DFT results

When trigonal AlGeSbO₆ in #149 is calculated with hybrid DFT (HSE06), the theoretical energy gap is 3.48 eV.
We ran r2SCAN+rVV10 on hexagonal LaRh₃Ga₂ in #191 (wavelength: 633, thickness: 10) and found that its smallest eigenvalue of the plasma frequency tensor is 3.43 eV, its R(633 nm) is 59 %, its plasmonic figure of merit −ε′/ε″ at 633 nm is 0.02, its L* value is 83, its CIE a* is -8 and its yellowness (b*) is 14.